Q: What does transition-state theory on ωB97M-V//r2SCAN+rVV10 give for the reaction O-H* + O-VO(OiPr)2* → (O)2VO(OiPr)* + iPrOH (later ligand exchange; following O-H* + VO(OiPr)3 → O-VO(OiPr)2* + iPrOH; the grafted V is bonded to one O of the surface) on amorphous SiO₂ surface with an OH density of 4.1 nm⁻² (periodic surface cell, 1.45 nm²) (remark: r2SCAN+rVV10 missed its lab check on barriers; one patch of a glass that a learned potential made; the products lie above the transition state)?
A: The log10 of the rate constant of crossing the barrier in s⁻¹ (100 °C) is 2.6, the log10 of the rate constant of crossing the barrier in s⁻¹ (200 °C) is 4.6, the log10 of the rate constant of crossing the barrier in s⁻¹ (300 °C) is 5.9 and the log10 of the rate constant of crossing the barrier in s⁻¹ (400 °C) is 6.8.

Q: What does transition-state theory on RPBE//r2SCAN+rVV10 give for the etch step (*N)SiF3 + HF(g) + NH3(g) → *NH + NH3(g) + SiF4(g) (HF breaking the last Si-N back bond, with NH3 as the proton's relay; once the site has reacted with 2 HF) on amorphous Si3N4 with 4.3 NH2 and 4.3 NH per nm² (at the Si that starts bonded to F at 1.58, F at 1.58, F at 1.58 and N at 1.67 Å, whose 1.67 Å bond breaks, 1.16 nm² cell) (remark: r2SCAN+rVV10 missed its lab check on barriers; its edge-sharing tetrahedra may be unusually reactive; one patch of a glass that a learned potential made; one site of one small amorphous model; the surface is metastable, as it has a lower form; this method's largest rise lies between other states)?
A: The log10 of the rate constant of crossing the barrier in s⁻¹ (from an intermediate, 25 °C) is 1.9.